crystal	system	method	remark	result
reaction MoCpCl* → Mo(Cp)* + Cl* on Mo(110)	-	RPBE//rev-vdW-DF2	this method puts whole depositions too far uphill	energy of reaction with all species adsorbed separately 0.13 eV
pristine Ru(0001)	reaction [C2H2N3]H* + Hf(NMe2)4 → [C2H2N3]Hf(NMe2)3* + HNMe2 (Hf(NMe2)4 = tetrakis(dimethylamido)hafnium) at a full inhibitor layer of 1,2,4-triazole (bound by triazole → C2H3N3*; 3.8 per nm²), less one molecule per cell,, 1.57 nm² surface unit cell	rev-vdW-DF2//r²SCAN+rVV10	not checked against measurements	reaction energy before product desorption, relative to the separated reactants -1.20 eV